DFT results

| formula | space group | case | functional | remark | result |
|---|---|---|---|---|---|
| In1 Pd2 Rh1 Sn2 Y3 | Amm2 | (110) slab, 5.3 Å slab | AM05 | - | work function φ 3.04 eV |
| Al1 S2 Sn1 | R-3m | - | BLYP | - | density of states within about 0.2 eV of the Fermi energy 0.175 states/eV per atom; average electron speed at the Fermi level 8.558 10⁵ m/s |
| Ni3InSnS2 | R-3m | neutral Sn-on-In antisite, 28-atom cell, from the pure elements | DFT-LDA | doubtful: it includes the strain energy of another functional's geometry | formation energy 0.17 eV |
| Hf1 Pd2 Pt1 | P4/mmm | - | AM05 | - | density of states within about 0.4 eV of the Fermi energy 0.341 states/eV per atom |
| In4Al4Se7S | Pm | - | HSE06 hybrid DFT | - | direction-averaged hole mass m_h (harmonic mean) 0.740 m_e |
| thortveitite-type Co2P2O7 | - | - | HSE06 hybrid DFT | - | heat of formation -2.12 eV/atom |
| NiO2 | - | Cl substituting for O in a sheet, 1 in 24 | DFT (PBEsol) | - | energy of substitution 0.96 eV |
| C2 In1 P1 Ti4 | P-6m2 | - | DFT (PBEsol) | - | mean atomic volume 13.5 A^3/atom |